Li on Mg's site in SrMgF4 in Cmc21 (in the growth that favours it most) was studied in r2SCAN with HSE06 band edges (remark: further charges may be stable), where its defect formation energy with EF halfway between the VBM and CBM equals -1.03 eV.